Computed values

## hexagonal MnMg₁₅ [P-6m2], neutral Mg vacancy (site 2 of 5), 48 atoms per supercell
GGA-PBEsol results
avg. 1NN radial relaxation around the defect (+ outward, − inward): -0.039 angstrom
maximum atomic displacement in the host lattice: 0.059 angstrom

## monoclinic InZnGeN₃ [P2₁], neutral Zn vacancy, 36 atoms per supercell
r²SCAN results
avg. 1NN radial relaxation around the defect (+ outward, − inward): 0.170 angstrom
maximum atomic displacement in the host lattice: 0.276 angstrom

## tetragonal Rh₄HfLa₂Ge₃ [P-4m2], neutral Hf-on-Rh antisite defect (site 2 of 3), 30 atoms per supercell
r²SCAN results
avg. 1NN radial relaxation around the defect (+ outward, − inward): 0.170 angstrom
maximum atomic displacement in the host lattice: 0.211 angstrom

## trigonal In₃CuNi [P3m1], neutral In vacancy (next to 3 Cu, 6 In and 2 Ni), 30 atoms per supercell
r²SCAN results
avg. 1NN radial relaxation around the defect (+ outward, − inward): -0.106 angstrom
maximum atomic displacement in the host lattice: 0.409 angstrom

## rhombohedral Ga₄Pd₂RhBa [R-3m], neutral Ga vacancy (13-fold site), 32 atoms per supercell
r²SCAN results
avg. 1NN radial relaxation around the defect (+ outward, − inward): -0.034 angstrom
maximum atomic displacement in the host lattice: 0.126 angstrom

## tetragonal TiScO [P4/nmm], neutral O vacancy, 24 atoms per supercell
r²SCAN results
avg. 1NN radial relaxation around the defect (+ outward, − inward): 0.012 angstrom
maximum atomic displacement in the host lattice: 0.037 angstrom

## trigonal Ga₂BP₃ [P3m1], neutral B vacancy (site 2 of 2), 48 atoms per supercell
r²SCAN results
avg. 1NN radial relaxation around the defect (+ outward, − inward): 0.014 angstrom
maximum atomic displacement in the host lattice: 0.539 angstrom

## orthorhombic Zn₂Cd₃Mg₃O₈ [Amm2], neutral Mg-on-Cd antisite defect (site 2 of 2), 32 atoms per supercell
r²SCAN results
avg. 1NN radial relaxation around the defect (+ outward, − inward): -0.141 angstrom
maximum atomic displacement in the host lattice: 0.322 angstrom